{"formula": "diamond-cubic Ge", "sg": "Fd-3m", "case": "Co on Ge's site, at the measured lattice, charge -1, spin 1, about C3v symmetry, nucleus: Ge with 4 Ge at 2.44 to 2.45 Å, 6.18 Å from the atom with the most spin, mean of 6 alike", "xc": "PBEsol on HSE06 geometries", "remark": "a mean over unlike nuclei or directions; sensitive to the k-mesh; the isotropic part lacks core polarization", "isotropic component of the germanium-73 hyperfine tensor [MHz]": -6.90, "⁷³Ge anisotropic hf coupling A_aniso (A∥ = A_iso + 2A_aniso) [MHz]": -0.41}